Computed values

Calculations on Pb3SnS2Se2 (Pmmm) (uniaxially strained by -3% along [100], zero transverse strain) with PBE yield an elastic strain energy of 7.279 meV per atom and a uniaxial stress (tension positive) of -2.792 GPa.
Calculations on Y6NiI10 (P-1) (uniaxial strain ε = +0.75% along [001]) with PBEsol yield an elastic strain energy of 0.256 meV per atom and a uniaxial stress (tension positive) of 0.322 GPa.